Simulation summary

formula & system & method & remark & infrared intensity (per cell, field normal to the surface) [km/mol] \\
\hline
α-cristobalite SiO2(101) slab bearing 4.9 single silanols (≡Si-OH) per square nanometer of surface & band of the rock of CH3 bonded to N (the 2nd highest in wavenumber of 3 such; 2 modes per cell) at the reacting site after the step O-SiMe3* + ZrCp(NMe2)3 → O-Zr(C5H5)(NMe2)2* + SiMe3(NMe2) (earlier: SiMe3(NMe2) binds at O-H and loses NMe2 as HNMe2), cell covering 1.6 square nanometres & r²SCAN+rVV10 & not checked against measurements; the product may have lower forms & 15 \\